Simulation summary

Q: What does r2SCAN meta-GGA give for the Mössbauer hyperfine parameters of 99Ru in Ge4MgRu in I4/mcm, No. 140?
A: The isomer shift against Ru metal (Ru) is -0.43 mm/s, the quadrupole coupling (Ru) is 0.05 mm/s, the field gradient Vzz (Ru) is 0.62 ×10²¹ V/m² and the field gradient's asymmetry (Ru) is 0.00.

Q: What does r2SCAN meta-GGA give for Ni4P3Sc2 in P-62m, No. 189?
A: The mean Bader charge (Sc) is 1.62 e, the mean Bader charge (Ni) is -0.09 e and the mean Bader charge (P) is -0.95 e.

Q: What does r2SCAN meta-GGA give for Mn2TiS4 in C2/m?
A: The mean Bader basin volume (Mn) is 11.0 Å³, the mean Bader basin volume (Ti) is 9.1 Å³ and the mean Bader basin volume (S) is 23.7 Å³.

Task: estimate the r2SCAN meta-GGA result for Ag2ScSn in P4/mmm, No. 123.
Answer: states at Fermi level with spin-orbit coupling 0.48 per eV per atom